DFT results

* V₆Fe₇ intermetallic [R3̄m, No. 166], dilute solid solution of platinum: r2SCAN solution energy of Pt -1.09 eV, solution energy of Pt at the solubility limit 0.89 eV, change in crystal volume on incorporating a single platinum impurity 5.2 Å3
* titanium silicide Ti₅Si₄ [P4₁2₁2, No. 92], dilute solid solution of platinum: r2SCAN solution energy of Pt -0.82 eV, solution energy of Pt at the solubility limit 0.79 eV, change in crystal volume on incorporating a single platinum impurity -3.8 Å3
* ScZr5N6 [C2/m], dilute Pt solute: PBEsol solution energy of Pt 2.55 eV, solution energy of Pt at the solubility limit 3.42 eV, change in crystal volume on incorporating a single platinum impurity 16.7 Å3